DFT results

Formula & Symmetry & Case & Theory & Remark & Result \\
\hline
Ni3Si & Pm-3m & interstitial Ru & optB86b-vdW on r²SCAN geometries & not checked against measurements; it pushes an atom of Ni off its site & dissolution energy of Ru, referenced to bulk Ru 4.09 eV \\
palladium silicide (Pd₂Si) & P6̄2m, no. 189 & Pt_{Si} defect, most stable of the symmetry-inequivalent sites & optB86b-vdW on r²SCAN geometries & not checked against measurements & solution energy of Pt relative to bulk Pt and bulk Si 2.09 eV \\
extra Ni atom in organosilicate glass (SiCOH) whose bridges are one-quarter CH₂ & - & total charge -1, E_F halfway between the band edges, sample mean over cells with the metal at each cell's lowest-energy site & r²SCAN & not checked against measurements; the glass is a bond-switching model & dissolution energy relative to bulk Ni 4.06 eV; E_sol (ref. free Ni atom) -0.53 eV \\
tungsten disilicide (WSi₂) & I4/mmm, no. 139 & Be_{Si} defect, rich limits from the elemental reference phases or the onset of spontaneous vacancy formation, neglecting secondary compound phases & RPBE on r²SCAN geometries & not checked against measurements; may not be converged with the cell's size & dissolution energy of Be from bulk Be (W-rich) -0.31 eV; dissolution energy of Be from bulk Be (Si-rich) 0.14 eV \\
Nb4N3 & I4/mmm & Si on N's site, the lowest of the inequivalent sites, rich limits set by the pure elements or spontaneous vacancies, ignoring other compounds & optB86b-vdW on r²SCAN geometries & not checked against measurements & dissolution energy of Si from bulk Si (Nb-rich) 2.75 eV; dissolution energy of Si from bulk Si (N-rich) 5.43 eV \\
TiAlN₂ & I4₁/amd, no. 141 & He bound to the Al vacancy, He next to 6 N and 4 Al, one Ti atom moved from its own site to a site of Al, including the vacancy's formation, He taken from He gas, removed Al referred to the pure element & r²SCAN & not checked against measurements & E_sol (no ZPE) 2.16 eV; E_sol (with ZPE) 2.28 eV \\
PtAl2 & Fm-3m & Pd on Al's site, rich limits set by the pure elements or spontaneous vacancies, ignoring other compounds & RPBE on r²SCAN geometries & not checked against measurements & dissolution energy of Pd from bulk Pd (Pt-rich) -0.44 eV; dissolution energy of Pd from bulk Pd (Al-rich) 0.88 eV \\
an extra Co atom in amorphous La2Hf2O7 & - & charge +3, Fermi level at mid-gap, mean over cells' lowest sites & DD-PBE0 on r²SCAN geometries & not checked against measurements; a learned potential made the glass; the glass settled further in some cells & E_sol (ref. free Co atom) -2.58 eV \\
W & Pm-3n & interstitial B, most stable site, B next to 7 W, B taken from B2H6 with release of H2 & r²SCAN & this method missed its lab check on heats of solution & E_sol (no ZPE) 2.01 eV; E_sol (with ZPE) 1.69 eV \\
an extra Ir atom in amorphous La2Si2O7 & - & charge 0, mean over cells' lowest sites & DD-PBE0 on r²SCAN geometries & not checked against measurements; a learned potential made the glass & E_sol (ref. free Ir atom) -3.07 eV \\
interstitial Ni in amorphous Y₂O₃ & - & total charge +1, E_F halfway between the band edges, sample mean over cells with the metal at each cell's lowest-energy site & PBEsol on r²SCAN geometries & not checked against measurements; a learned potential made the glass; the glass settled further in some cells & dissolution energy relative to bulk Ni 1.15 eV; E_sol (ref. free Ni atom) -4.31 eV \\
titanium disilicide (TiSi₂) & Cmcm, no. 63 & Ag_{Ti} defect & r²SCAN & not checked against measurements & solution energy of Ag relative to bulk Ag and bulk Ti 4.78 eV \\
dinickel silicide (Ni₂Si) & Pnma, no. 62 & Ge_{Ni} defect, most stable of the symmetry-inequivalent sites & PBEsol on r²SCAN geometries & not checked against measurements & solution energy of Ge relative to bulk Ge and bulk Ni 2.36 eV \\
tantalum disilicide (TaSi₂) & P6₂22, no. 180 & Rh_{Si} defect, rich limits from the elemental reference phases or the onset of spontaneous vacancy formation, neglecting secondary compound phases & RPBE on r²SCAN geometries & not checked against measurements & dissolution energy of Rh from bulk Rh (Ta-rich) -0.15 eV; dissolution energy of Rh from bulk Rh (Si-rich) 0.52 eV \\
VN & P-6m2 & Ca on V's site & r²SCAN & not checked against measurements; a structure wasn't relaxed in its final electronic state & solution energy of Ca relative to bulk Ca and bulk V 4.76 eV \\
normal-density amorphous SiO₂ prepared by bond switching with a single Ir interstitial & - & total charge +3, E_F halfway between the band edges, sample mean over cells with the metal at each cell's lowest-energy site & HSE06 on r²SCAN geometries & not checked against measurements; the glass is a bond-switching model & E_sol (ref. free Ir atom) 4.34 eV \\
OsAl & Pm3̄m, no. 221 & Ti_{Al} defect & PBEsol on r²SCAN geometries & not checked against measurements & solution energy of Ti relative to bulk Ti and bulk Al -0.90 eV \\
extra Ni atom in densified amorphous SiO₂ & - & total charge +2, E_F halfway between the band edges, sample mean over cells with the metal at each cell's lowest-energy site & r²SCAN+rVV10 on r²SCAN geometries & not checked against measurements; the glass is a bond-switching model & dissolution energy relative to bulk Ni 3.46 eV; E_sol (ref. free Ni atom) -1.38 eV \\
cobalt disilicide (CoSi₂) & Fm3̄m, no. 225 & He bound to the Si vacancy, He at Si vacancy, 7 Si and 6 Co neighbours, vacancy formation included, He gas and elemental Si references & RPBE on rescaled r²SCAN geometries & not checked against measurements; a site further from the vacancy may bind it more & E_sol (no ZPE) 4.05 eV; impurity solution energy after r2SCAN zero-point correction 4.18 eV \\
RuAl & Pm-3m & Sc on Al's site & r²SCAN & not checked against measurements & solution energy of Sc relative to bulk Sc and bulk Al 0.36 eV \\
Zr₂Al₂O₇ in non-crystalline form & - & one Ar atom, most favorable site in one cell, center to nearest glass atom 1.58 Å before insertion, shortest contact after insertion 2.54 Å for Ar–O & PBE0-D3(BJ) on r²SCAN+rVV10 geometries & not checked against measurements; a learned potential made the glass; bonds of the glass change & ΔE_sol (free gas → dissolved state, negative if exothermic) 1.88 eV \\
amorphous SiO2 of low density & - & one NO molecule, at one cell's lowest site, centred 3.11 Å from the nearest atom of the undisturbed glass, closest contact N to O 2.94 Å & PBE0-D3(BJ) on r²SCAN+rVV10 geometries & not checked against measurements; the glass is a bond-switching model; the search can miss sites where the gas takes an electron or reacts & ΔE_sol (free gas → dissolved state, negative if exothermic) -0.27 eV \\
Ni₂Al₃ & P3̄m1, no. 164 & In_{Ni} defect & PBEsol on r²SCAN geometries & not checked against measurements & solution energy of In relative to bulk In and bulk Ni 2.84 eV \\
Os & P63/mmc & K on Os's site & optB86b-vdW on r²SCAN geometries & not checked against measurements & dissolution energy of K, referenced to bulk K 7.43 eV \\
normal-density amorphous SiO₂ prepared by bond switching with a single W interstitial & - & total charge +2, E_F halfway between the band edges, sample mean over cells with the metal at each cell's lowest-energy site & HSE06 on r²SCAN geometries & not checked against measurements; the glass is a bond-switching model & E_sol (ref. free W atom) -1.31 eV \\
molybdenum monocarbide (MoC) & P6̄m2, no. 187 & Ti_{Mo} defect & PBEsol on r²SCAN geometries & not checked against measurements & solution energy of Ti relative to bulk Ti and bulk Mo 0.10 eV \\
interstitial Ge in amorphous AlN & - & total charge +1, E_F halfway between the band edges, sample mean over cells with the metal at each cell's lowest-energy site & PBEsol on r²SCAN geometries & not checked against measurements; a learned potential made the glass; charge or spin leaves the guest in some cells & dissolution energy relative to bulk Ge 1.84 eV; E_sol (ref. free Ge atom) -2.31 eV \\
RhAl & Pm-3m & Sc on Al's site & RPBE on r²SCAN geometries & not checked against measurements & solution energy of Sc relative to bulk Sc and bulk Al 0.13 eV \\
TiTaN2 & I41/amd & Bi on Ti's site, an ordered alloy & optB86b-vdW on r²SCAN geometries & not checked against measurements & solution energy of Bi relative to bulk Bi and bulk Ti 8.86 eV \\
interstitial Pt in amorphous HfO₂ & - & total charge +2, E_F halfway between the band edges, sample mean over cells with the metal at each cell's lowest-energy site & DD-PBE0 on r²SCAN geometries & not checked against measurements; a learned potential made the glass; the glass settled further in some cells & E_sol (ref. free Pt atom) -2.60 eV \\
MoSi2 & I4/mmm & Y on Si's site, rich limits set by the pure elements or spontaneous vacancies, ignoring other compounds & r²SCAN & not checked against measurements; may not be converged with the cell's size & dissolution energy of Y from bulk Y (Mo-rich) 2.44 eV; dissolution energy of Y from bulk Y (Si-rich) 3.14 eV \\
diniobium nitride (Nb₂N) & P3̄1m, no. 162 & Mn_{N} defect, most stable of the symmetry-inequivalent sites & r²SCAN & not checked against measurements & E_sol(Mn) vs. bulk Mn and N₂ 6.71 eV \\